Calculated properties

Formula & Symmetry & Functional & Result \\
\hline
tetragonal MnIr₃Al₂ & P4/mmm & r2SCAN meta-GGA & magnitude of e²qQ/h at the Al site 0.612 MHz; highest pure quadrupole resonance frequency of aluminum 0.184 MHz \\
VFeGaC & P-3m1 & r2SCAN meta-GGA & elastic constant C11 326 GPa; elastic constant C12 93.1 GPa; elastic constant C13 121 GPa; elastic constant C33 321 GPa; elastic constant C44 125 GPa; elastic constant C14 -6.0 GPa \\